First-principles data

According to PBE, Zr2Co3Pd3 in P63/mmc has a net spin moment of 0.3 μ_B/atom.
At the LDA level, TaVWN3 in Amm2 (+2.4% uniaxial strain along [001], other dimensions held) shows a calculated bandgap of 0.0 eV.
At the r²SCAN level, Ru4Pt2NiAl7 in No. 99 (+2.4% uniaxial deformation along [110]) shows an average strain perpendicular to the loading direction of -0.557 %.
At the PET-OMat-S (machine-learned potential) level, SrMnSbF in No. 129 (+1.5% uniaxial deformation along [001]) (remark: doubtful: it relaxed to a cell whose proportions differ from the given one's by over 8%) shows an atomic volume of 24 Å^3/atom.
According to WC, Mn2GaAlSn2 in No. 99 (remark: doubtful: the result may owe much to the strain of another method's geometry) has a net spin moment of 0.8 μ_B/atom.
At the HSE06@PBE level, WMo3S4Se4 in No. 156 (+2.4% (0001) biaxial strain) shows a calculated direct band gap of 1.542 eV.
According to PBE, CoP2O6 in No. 136 has a maximum atom-resolved spin moment of 2.642 Bohr magnetons.
At the PBE level, TaNb2WB4 in No. 160 shows a theoretical density of 10.34 g/cc, an average nearest-neighbor distance of 2.278 Å, an a-axis lattice constant of 3.229 Å, a length of lattice vector c of 31.69 Å and a mean distance d_avg of the 6 nearest atoms from the B site of 2.284 Å.
According to PBE, AuMnSb in No. 119 has an a-axis lattice constant of 4.583 Å, a length of lattice vector c of 6.347 Å, a theoretical density of 9.309 g/cc and an average nearest-neighbor distance of 2.787 Å.
According to PET-OMAD-S (machine-learned potential), ZnSnN2 in No. 187 has an atomic volume of 13 Å^3/atom.
According to MACE-MPA-0 (machine-learned potential), Ba2LaNbO6 in Amm2 has a heat of formation of -3.0 eV/atom.
According to PBE, PdCo3GeSi3 in No. 6 has an average DOS within approximately ±0.2 eV of the Fermi level of 0.350 states/eV per atom.
At the LDA level, CuSbBr2I2 in No. 10 (at 1.5 GPa) shows a calculated direct band gap of 0.214 eV.
At the PBEsol level, HfVO4 in P21/c (-1.6% uniaxial strain along [010]) shows a longest O–X distance (X = first-shell neighbor) of 2.097 Å and an average strain perpendicular to the loading direction of 0.639 %.
At the PBE level, ScAl2BN4 in No. 156 shows a calculated bandgap of 2.4 eV.
At the PBEsol level, MgIn2HfO6 in No. 164 (+0.75% uniaxial deformation along [11-20]) (remark: without LO-TO splitting) shows a highest optical phonon frequency at Γ of 664 cm^-1.